{"compound": "an N dangling bond (backed by three Ga) with added F near the interface of Al2O3 on GaN(0001)", "system": "1.3 Å into the GaN from interface 2, the N face, (000-1), of GaN against Al2O3", "method": "DFT (r2SCAN)", "remark": "one site in one model; the site was built around H, so may be tight; a lower structure may be missing; the passivant doesn't stay bonded at the defect; the defect moves or rebonds away from this site; not checked against measurements", "binding energy (bound if positive) versus interstitial F at a depth of 5.1 Å in GaN, Fermi energy at mid-gap of GaN [eV]": 2.07}